- rutile GeO₂, germanium-site palladium, charge -1, spin 1/2, about C2h symmetry, nucleus: Ge with 6 O at 1.80 to 1.92 Å, 3.47 Å from the atom with the most spin, mean of 4 alike: r2SCAN on HSE06 geometries (remark: the isotropic part lacks core polarization) isotropic ⁷³Ge hyperfine constant -10.5 MHz, b(⁷³Ge) (hyperfine tensor with A∥ = a + 2b) -0.39 MHz
- Ir (Fm3̄m), atomic C_ads on the (111) face, unreconstructed, with the B step (close-packed, with a triangular microfacet), on the vicinal (332) surface with terraces 12.5 Å wide, one C per 8.1 Å of step, with C in the terrace's middle, bonded to 1 Ir of the terrace: GGA-PBEsol (remark: not checked against measurements; on a coarse k-mesh; may be a saddle) relative energy (lowest-energy mid-terrace site set to zero) 2.03 eV
- reaction Co(iPr-amd)2(g) + 2 SiH4(g) → CoSi2(s) + 4 CH3CCH(g) + 2 CH3CN(g) + 10 H2(g) + N2(g), iPr-amd: N,N'-diisopropylacetamidinate: RPBE//rev-vdW-DF2 (remark: this method missed its lab check, putting depositions too far uphill) ΔE_rxn (electronic) 8.76 eV, reaction free energy ΔG(T = 200 °C, p_i = 1 bar for each gas) -2.88 eV, reaction free energy ΔG(T = 300 °C, p_i = 1 bar for each gas) -4.88 eV, reaction free energy ΔG(T = 400 °C, p_i = 1 bar for each gas) -6.90 eV
- HfO2 (Pca21), Y on Hf's site next to Zr on Hf's site, charge +1, spin 1, about C1 symmetry, nucleus: Hf with 7 O at 2.02 to 2.18 Å, 2.18 Å from the atom with the most spin: r2SCAN on HSE06 geometries (remark: the electron may be partly the host's own; the isotropic part lacks core polarization) A_iso(¹⁷⁷Hf) -13.7 MHz, ¹⁷⁷Hf dipolar HFC A_dip (A∥ = A_iso + 2A_dip) -0.32 MHz